According to HSE, Ge on Al's site in α-Al2O3 (R-3c) (net spin 1 μB at charge 0 and 0 μB at charge -1) (remark: one charge is never the lowest (negative U); such values missed their lab check) has an emission FWHM at 0 K for electron capture in charge state 0 of 0.79 eV and a luminescence band width at 0 K for capture of a hole by the defect with charge -1 of 0.73 eV. At the HSE level, the (C_O–La_Hf) defect complex in monoclinic hafnium oxide (P2_1/c, monoclinic) (on the O site with 3 Hf neighbours at a mean 2.08 Å, net spin 1 μB at charge +2 and 2 μB at charge +1, in a metastable form at charge +2) (remark: it has rearranged away from the named sites; one charge is never the lowest (negative U); the host also self-traps holes; such values missed their lab check) shows a luminescence band width at 0 K for capture of a hole by the defect with charge +1 of 0.52 eV.